First-principles data

[RPBE ΔSCF on r2SCAN+rVV10 geometries] bare (111)-oriented rhodium surface, surface Rh atom (bonded to 9 Rh, and to Sn of the adsorbate; level with the adsorbate-free surface's top heavy atom) beside reacted Sn(NMe2)4 (split into C6H18N3Sn (on Rh) and C2H6N (on Rh)), surface coverage 1.01 nm⁻² (remark: its lab check passed, but had no case like this; other products may be lower): Rh 3d5/2 XPS peak position on a Fermi-referenced binding-energy scale calibrated with one measured line = 307.00 eV, E_B(Rh 3d5/2) − E_B(substrate Rh 3d5/2) = -0.22 eV
[optB88-vdW//rev-vdW-DF2] NO* on Si-terminated IrSi(011) (axis setting b < a < c), 1.57 nm² of surface per periodic cell (remark: not checked against measurements; the surface itself rearranges; lies above a mixture of thinner and denser layers in rev-vdW-DF2): average chemisorption or physisorption energy per adsorbate at 8.9 per nm², negative if bound = -1.39 eV, average chemisorption or physisorption energy per adsorbate at 9.5 per nm², negative if bound = -1.31 eV
[harmonic transition-state theory on rev-vdW-DF2] dissociation step *Ir(CH2CHCH2)2(CH2CHCH) → *Ir(CH2CHCH2)2 + *CH2CHCH on the (111) facet of Ir (remark: this method missed its lab check on barriers): log10 of the forward rate constant in s⁻¹ at 200 °C = 9.1, log10 of the forward rate constant in s⁻¹ at 300 °C = 10.0, log10 of the forward rate constant in s⁻¹ at 400 °C = 10.6, log10 of the reverse rate coefficient in s⁻¹ per surface site at 300 °C, for unit coverages of the reacting species = 4.5
[LDA on PBEsol geometries] OsAl (space group No. 221), random vacancies on the Al sublattice, 6.1 defects per 100 lattice sites, i.e. 12% of the Al sublattice: electronic density of states at the Fermi energy, N(E_F) = 0.69 states/(eV atom)
[rev-vdW-DF2] adsorbed NO on Si-terminated Mo3Si(110): shortest N-Mo distance (adsorbate N, surface Mo) = 1.84 angstrom, intra-adsorbate N–O bond length = 1.18 angstrom
[a mean-field microkinetic model on rev-vdW-DF2 (worse than guessing on published processes)] thermal ALD of Mo on Mo(321) using Mo(C6H6)2 and H2O, doses: 10 Pa for 2 s then 100 Pa for 10 s, with 5 s purges (remark: this model missed its lab check; every site acts as a step edge in the model; the precursor already loosens a ligand as it lands; the model has no sink for the precursor's carbon, so any that stays limits growth; saturation is unsure, as dense layers rebuild the surface; no growth of Mo, with solid MoO2 favoured; that may be false, as this functional puts deposition too far uphill; the lack of growth may be false, as a ligand can't leave in the model): net Mo gain per ALD cycle at a substrate temperature of 100 °C = 0.00 atoms/nm²
[r2SCAN + T-matrix and Boltzmann transport] sapphire (Al2O3), sulfur on the oxygen site (SO), charge state 0, 1×10²⁰ defects per cm³ (remark: this method missed its lab check): mean defect-induced phonon scattering rate at 2 THz = 0.30 ns⁻¹, mean defect-induced phonon scattering rate at 3 THz = 1.8 ns⁻¹, mean defect-induced phonon scattering rate at 4 THz = 6.9 ns⁻¹, mean defect-induced phonon scattering rate at 6 THz = 120 ns⁻¹, mean defect-induced phonon scattering rate at 8 THz = 150 ns⁻¹, mean defect-induced phonon scattering rate at 12 THz = 160 ns⁻¹
[scalar-relativistic r2SCAN] aluminum–rhodium neutral-atom pair in isolation, lowest state identified, atoms colliding head-on, vs. initial relative kinetic energy (remark: not checked against measurements): minimum approach distance at an energy of 1 eV = 1.639 angstrom, minimum approach distance at an energy of 3 eV = 1.567 angstrom, minimum approach distance at an energy of 10 eV = 1.419 angstrom, minimum approach distance at an energy of 30 eV = 1.227 angstrom, minimum approach distance at an energy of 100 eV = 0.988 angstrom, minimum approach distance at an energy of 300 eV = 0.751 angstrom
[r2SCAN with spin–orbit coupling + Boltzmann transport with a constant relaxation time] TaPd (space group No. 129), r2SCAN lattice parameters and atomic positions (remark: the same calculation in r2SCAN missed its lab check on Hall coefficients for a constant mean free path; a component's sign depends on the scattering that is assumed; so anisotropic that a polycrystal's value can lie far from the mean): ordinary low-field Hall coefficient R_H for B ∥ a at 295 K (negative for electrons) = 1.53 ×10⁻¹⁰ m³/C, R_H (ordinary, B → 0, B ∥ c, T = 295 K, negative if electron-like) = -0.069 ×10⁻¹⁰ m³/C, low-field ordinary Hall constant at 295 K, averaged over field directions (positive if hole-like) = 0.995 ×10⁻¹⁰ m³/C
[HSE06 (partly with r2SCAN force constants) + T-matrix and Boltzmann transport] zinc-blende BP (space group F-43m), As on P's site, neutral, 1e20 defects/cm³ (remark: the same calculation in r2SCAN missed its lab check): LTC at 300 K with a 20 nm boundary MFP = 28.8 W/(m·K), LTC at 300 K with a 100 nm boundary MFP = 66.6 W/(m·K), LTC at 300 K with a 1000 nm boundary MFP = 121 W/(m·K)
[LAK ΔSCF on r2SCAN geometries] a-InGaZnO (In:Ga:Zn = 1:3:6), O atom (neighbours Ga at 1.83 Å (which has 4 O), Zn at 1.99 Å (4 O), Zn at 2.08 Å (5 O), Ga at 2.21 Å (5 O)), undefected host, quenched structure no. 2 (remark: not checked against measurements; a learned potential made the glass): E_B(O 1s) − ⟨E_B(O 1s, defect-free film)⟩ = 0.11 eV
[HSE06 hybrid DFT] near-interfacial V_O defect with one N atom added, a-Al2O3 on a-InGaZnO4, 0.4 Å from interface 2 on the amorphous Al2O3 side (remark: one site in one model): total spin magnetic moment (q = +2) = 1 μB, d_min of the N atom (bond to O, q = +2) = 1.325 angstrom, intrinsic atomic orbital (IAO) partial charge of N in charge state +2 = -0.36 e, peak single-atom spin from Hirshfeld population analysis, on N, in the +2 charge state = 0.54 μB